Computed values

crystal, space group, case, method, volume [Å³/atom]
Ge1 Si5, "P3m1, no. 156", -, GGA-PBEsol, 20.4
Mg3 O8 V2 Zn1, "R3̄m, no. 166", uniaxially strained by -1.2% along [0001], r²SCAN, 10.3
Co1 Cu5, "Cmmm, no. 65", at 5 GPa, r²SCAN, 11.2
Al1 Ga1 In1 Ir2 Pd1 Ta3, "Pm, no. 6", -, r²SCAN, 16.2